MACE-MPA-0 (machine-learned potential) run on PbV2O6 (C2/m) (remark: doubtful: it relaxed to a cell whose proportions differ from the given one's by over 8%) finished: lowest optical phonon at the zone centre (negative if imaginary) = 57.21 cm⁻¹
DFT-PBEsol run on AuAg2Zn (P4/mmm) finished: lowest optical phonon at the zone centre (negative if imaginary) = 88.50 cm⁻¹, resistivity from phonons at 300 K (in the basal plane) = 5.449 μΩ cm, resistivity from phonons at 300 K (along c) = 5.666 μΩ cm, electron-phonon coupling constant λ = 0.300, electrons' mean free path at 300 K = 16.93 nm
PET-OMAD-S (machine-learned potential) run on Cd3Hg2STe4 (R3m) finished: lowest optical phonon at the zone centre (negative if imaginary) = 15.35 cm⁻¹
rVV10 run on GaBiSe (P21/m) finished: lowest optical phonon at the zone centre (negative if imaginary) = 36.22 cm⁻¹
DFT-PBEsol run on Cd2Sn2P3Sb (C2), (010) plane strained biaxially by +4.5%, remaining dimensions unchanged finished: lowest optical phonon at the zone centre (negative if imaginary) = 52.70 cm⁻¹
DFT-r2SCAN run on Ga2Al3P5 (Cm) finished: lowest optical phonon at the zone centre (negative if imaginary) = 98.10 cm⁻¹, mean electronic relative permittivity = 8.098, long-wavelength refractive index (mean over directions) = 2.846
DFT-HSE06 run on Mg2NiAu (Fm-3m) finished: lowest optical phonon at the zone centre (negative if imaginary) = 90.10 cm⁻¹
DFT-PBEsol run on ZrZnGe2 (P4/nmm) finished: lowest optical phonon at the zone centre (negative if imaginary) = 90.29 cm⁻¹, resistivity from phonons at 300 K (in the basal plane) = 23.15 μΩ cm, resistivity from phonons at 300 K (along c) = 57.69 μΩ cm, electron-phonon coupling constant λ = 0.228, electrons' mean free path at 300 K = 11.85 nm
DFT-r2SCAN run on CaHfF6 (Fm-3m) finished: lowest optical phonon at the zone centre (negative if imaginary) = 17.83 cm⁻¹, mean electronic relative permittivity = 1.875, long-wavelength refractive index (mean over directions) = 1.369, birefringence (extraordinary less ordinary index) = 0.000
DFT-HSE06 run on LaRu2Ga2 (I4/mmm) finished: lowest optical phonon at the zone centre (negative if imaginary) = 103.6 cm⁻¹
DFT-PBEsol run on Ag6AsPS8 (Pm), -2.4% uniaxial deformation along [100] finished: lowest optical phonon at the zone centre (negative if imaginary) = 22.18 cm⁻¹
DFT-r2SCAN run on MgLa2SiO6 (R-3) finished: lowest optical phonon at the zone centre (negative if imaginary) = 44.23 cm⁻¹, mean electronic relative permittivity = 4.362, long-wavelength refractive index (mean over directions) = 2.089, birefringence (extraordinary less ordinary index) = -0.018
r2SCAN+D3(BJ) run on GaAsSe4 (P-42c) finished: lowest optical phonon at the zone centre (negative if imaginary) = 46.68 cm⁻¹
Stillinger-Weber (force field) run on Zn8S6SeTe (R3m) finished: lowest optical phonon at the zone centre (negative if imaginary) = 29.74 cm⁻¹
DFT-HSE06 run on Ag4SnBi (P4/mmm) finished: lowest optical phonon at the zone centre (negative if imaginary) = 45.07 cm⁻¹
DFT-r2SCAN run on Hf2TiN (P6_3/mmc) finished: lowest optical phonon at the zone centre (negative if imaginary) = 42.31 cm⁻¹
DFT-HSE06 run on Mo2RhCo (Pmmm) finished: lowest optical phonon at the zone centre (negative if imaginary) = 142.0 cm⁻¹
DFT-HSE06 run on CaYIr4 (F-43m), (001) plane strained biaxially by +3%, remaining dimensions unchanged finished: lowest optical phonon at the zone centre (negative if imaginary) = -50.34 cm⁻¹
vdW-DF run on LuScS2BrCl (Pmm2) finished: lowest optical phonon at the zone centre (negative if imaginary) = 58.91 cm⁻¹
SOGGA run on CsKPdGe2 (P-6m2), +1% equibiaxial strain in (10-10) finished: lowest optical phonon at the zone centre (negative if imaginary) = 23.32 cm⁻¹
DFT-PBEsol run on Y4FeRuNi2 (I4/mmm), -1.5% equibiaxial strain in (110) finished: lowest optical phonon at the zone centre (negative if imaginary) = 86.41 cm⁻¹
r2SCAN+D3(BJ) run on Nb3Sn2S5Se5 (P3m1) finished: lowest optical phonon at the zone centre (negative if imaginary) = 15.76 cm⁻¹
DFT-r2SCAN run on PbSi2CGe2 (P3m1), +2% equibiaxial strain in (11-20) finished: lowest optical phonon at the zone centre (negative if imaginary) = 61.08 cm⁻¹
MACE-MPA-0+D3(BJ) (machine-learned potential) run on thortveitite-type Sc2Ge2O7 (C2/m), +1.5% equibiaxial strain in (100) finished: lowest optical phonon at the zone centre (negative if imaginary) = -57.82 cm⁻¹